galena (PbS) (Fm3̄m, #225), (001) surface plane, 11.8 Å film by GGA-PBE -> VBM depth below vacuum 4.35 eV [measured: PbS (Fm-3m): ionisation energy = 5 eV (photoemission threshold)]